O₉Pb₃Ti₂Zr (Pm), -0.5% uniaxial strain along [010] | DFT (PBEsol) | calculated band gap 2.0 eV
InSe, atomically thin sheet | PBE0@PBE | calculated band gap 2.7 eV